DFT results

| Formula | Case | Method | Remark | Segregation energy from the same sort of site in bulk NiSi (negative if bound) (most stable site) [eV] |
|---|---|---|---|---|
| substitutional Mg (Si site) at the (110) twin boundary of NiSi in the MnP structure | boundary loaded with 1.47 solute atoms per nm² | RPBE | not checked against measurements | -0.38 |